DFT results

## V_O with H and F added, near the amorphous Al₂O₃/amorphous InGaZnO₄ interface, a-Al₂O₃ side of interface 1, d = 2.0 Å
DFT (r2SCAN) results
remark: one site in one model; shallow levels aren't counted
Fermi-level-independent charge state in the band gap of amorphous InGaZnO₄: 2 e

## oxygen-vacancy–hydrogen complex near the amorphous SiO₂/amorphous InGaZnO₄ interface (model no. 2), a-InGaZnO₄ side of interface 2, d = 1.3 Å
DFT (r2SCAN) results
remark: one site in one model; shallow levels aren't counted; the passivant doesn't stay bonded at the defect; its depth differs with its charge
Fermi-level-independent charge state in the band gap of amorphous InGaZnO₄: 3 e

## Sn substituting for Ga near the a-HfO₂/a-InGaZnO₄ interface, d = 3.3 Å from interface 1 into a-InGaZnO₄, local coordination 4 × O
HISS results
remark: one site in one model; shallow levels aren't counted; includes a wider rearrangement of the stack
Fermi-level-independent charge state in the band gap of amorphous InGaZnO₄: 1 e